At the DFT (r2SCAN) level, the (101) face of ZnZr₂ [I4/mmm, No. 139] shows a surface energy of 1.8 J/m2. According to DFT (r2SCAN), the (210) face of GaTb₃C [Pm3̄m, No. 221] has a surface energy of 1.4 J/m2.